Calculated properties

Calculations on tetragonal NbGa3 (space group I4/mmm, tetragonal) with DFT (r2SCAN) yield a DOS within ~0.4 eV of EF of 0.158 states/eV per atom. With DFT (r2SCAN), we obtain for a neutral silicon vacancy defect (VSi) in tetragonal CeCo2Si2 (space group I4/mmm, tetragonal) (supercell of 25 atoms) (remark: doubtful: the average over energy may be far from the value at the Fermi level itself, and can even change the other way) a DOS within ~0.4 eV of EF of 1.139 states/eV per atom. With DFT-PBEsol, we obtain for Al3In (space group R-3m) (under -1.5% of biaxial strain in the (111) plane) a DOS within ~0.4 eV of EF of 0.446 states/eV per atom. With DFT-PBE, we obtain for TiTaAl4 (space group Amm2) a DOS within ~0.4 eV of EF of 0.424 states/eV per atom. Calculations on orthorhombic SnSiGe2 (space group Fmm2, orthorhombic) with DFT-PBE yield a DOS within ~0.4 eV of EF of 0.370 states/eV per atom and a mixing energy relative to SnGe and SiGe in the Fmmm structure of 20.43 meV/atom. With PBE+D3(BJ), we obtain for a nitrogen-on-sulfur substitution (NS) (site 4 of 4) in orthorhombic WMo2ReS8 (space group Imm2, orthorhombic) (x_N = 12.5%) a DOS within ~0.4 eV of EF of 0.098 states/eV per atom. With DFT-PBEsol, we obtain for a neutral O interstitial in Ru2ZnGe (space group P4/mmm) (32-atom cell) a DOS within ~0.4 eV of EF of 0.731 states/eV per atom. Calculations on a platinum-on-manganese substitution (PtMn) in B2 PdMn (space group Pm-3m, cubic) (1 out of 16) with DFT-PBE yield a DOS within ~0.4 eV of EF of 0.558 states/eV per atom, a spin polarization near the Fermi level of 1.42 %, a total spin moment ms of the cell of 4.783 Bohr magnetons and a maximum local spin moment of 3.932 Bohr magnetons. Calculations on an indium-on-tin substitution (InSn) (next to 3 Ge and 1 Si) in trigonal Sn2SiGe3 (space group P3m1, trigonal) (1 out of 8) with DFT (LDA) yield a DOS within ~0.4 eV of EF of 0.138 states/eV per atom. Calculations on a carbon-on-nitrogen substitution (CN) (next to 4 Nb and 2 Ta) in orthorhombic TaNbN2 (space group Pmm2, orthorhombic) (x_C = 12.5%) with DFT-PBE (remark: doubtful) yield a DOS within ~0.4 eV of EF of 0.230 states/eV per atom. Calculations on a neutral Te-on-Se antisite (next to 1 Hf and 2 Pt) in a sheet of HfPtSe2Te2 (36-atom cell) with DFT-PBEsol yield a DOS within ~0.4 eV of EF of 0.260 states/eV per atom. Calculations on a cadmium-on-palladium substitution (CdPd) in orthorhombic PdNiZn2 (space group Pmmm, orthorhombic) (1 out of 8) with DFT-PBE yield a DOS within ~0.4 eV of EF of 0.344 states/eV per atom. With DFT (r2SCAN), we obtain for Al substituting for Ge in A15 Nb3Ge (space group Pm-3n) (1 in 8) (remark: doubtful) a DOS within ~0.4 eV of EF of 1.007 states/eV per atom. Calculations on palladosilicide (palladium silicide) with LDA (VWN) yield a DOS within ~0.4 eV of EF of 0.213 states/eV per atom. Calculations on a neutral hydrogen interstitial defect (H_i) in hexagonal NaPt3B (space group P6/mmm, hexagonal) (supercell of 30 atoms) with WC yield a DOS within ~0.4 eV of EF of 0.276 states/eV per atom. With PW91, we obtain for a neutral iridium vacancy defect (VIr) (next to 10 Ir and 2 Ru) in monoclinic RuIr6 (space group C2/m, monoclinic) (supercell of 28 atoms) a DOS within ~0.4 eV of EF of 0.958 states/eV per atom. Calculations on an oxygen-on-carbon substitution (OC) (next to 5 Ta) in hexagonal Ta3NbC4 (space group P-6m2, hexagonal) (1 out of 16) with rSCAN yield a DOS within ~0.4 eV of EF of 0.419 states/eV per atom. Calculations on a neutral Se vacancy in Cd4Se3S (space group Pm-3m) (32-atom cell) with DFT (r2SCAN) (remark: doubtful: the average over energy may be far from the value at the Fermi level itself, and can even change the other way) yield a DOS within ~0.4 eV of EF of 0.122 states/eV per atom. With DFT-PBEsol, we obtain for monoclinic ZrTa6C7 (space group C2/m, monoclinic) a DOS within ~0.4 eV of EF of 0.302 states/eV per atom. Calculations on orthorhombic WHfO4 (space group Pmmm, orthorhombic) with DFT (r2SCAN) yield a DOS within ~0.4 eV of EF of 0.479 states/eV per atom. Calculations on tetragonal Sn5GeSi2 (space group I-42m, tetragonal) with DFT-PBEsol yield a DOS within ~0.4 eV of EF of 0.059 states/eV per atom, an ω_max(Γ) of the simulation cell of 322.6 cm-1 and a mixing energy relative to Ge3Si and Sn3Si in the P-4m2 structure of 8.180 meV/atom. Calculations on a lithium-on-copper substitution (LiCu) in hexagonal CuAl2SiN4 (space group P-6m2, hexagonal) (1 out of 4) with DFT-PBE yield a DOS within ~0.4 eV of EF of 0.189 states/eV per atom. With DFT-PBE, we obtain for cubic SrNbO3 a DOS within ~0.4 eV of EF of 0.250 states/eV per atom. With DFT-PBEsol, we obtain for Pt2Bi3Sb (space group R-3) a DOS within ~0.4 eV of EF of 0.321 states/eV per atom. Calculations on a neutral Pd vacancy (site 2 of 3) in Y3Pd4 (space group R-3) (28-atom cell) with DFT-PBEsol yield a DOS within ~0.4 eV of EF of 0.568 states/eV per atom. Calculations on orthorhombic TiMoSi4 (space group F222, orthorhombic) with DFT (r2SCAN) yield a DOS within ~0.4 eV of EF of 0.338 states/eV per atom. Calculations on a tellurium-on-selenium substitution (TeSe) in hexagonal TaMoS2Se2 (space group P-6m2, hexagonal) (1 out of 8) with DFT (r2SCAN) (remark: doubtful) yield a DOS within ~0.4 eV of EF of 0.390 states/eV per atom. With GFN1-xTB (tight binding), we obtain for neutral antisite niobium on the tungsten sublattice (NbW) in hexagonal NbWSe4 (space group P-6m2, hexagonal) (supercell of 24 atoms) a DOS within ~0.4 eV of EF of 0.831 states/eV per atom. Calculations on orthorhombic HfSnTe4 (space group Imma, orthorhombic) with optB86b-vdW yield a DOS within ~0.4 eV of EF of 0.536 states/eV per atom. With DFT-PBEsol, we obtain for a gallium-on-zinc substitution (GaZn) (10-fold site) in rhombohedral Lu2Zn17 (space group R-3m, rhombohedral) (1 out of 34) a DOS within ~0.4 eV of EF of 0.216 states/eV per atom. With rev-vdW-DF2, we obtain for trigonal TiPtSe4 (space group P-3m1, trigonal) a DOS within ~0.4 eV of EF of 0.305 states/eV per atom. With DFT-PBEsol, we obtain for HfNb5N6 (space group P-6m2) a DOS within ~0.4 eV of EF of 0.240 states/eV per atom, a VRH shear modulus G of 200.0 GPa, a Young's modulus (Voigt–Reuss–Hill average) of 499.6 GPa, an elastic stiffness c11 of 600.7 GPa, an elastic stiffness c12 of 215.4 GPa and an elastic stiffness c13 of 175.1 GPa.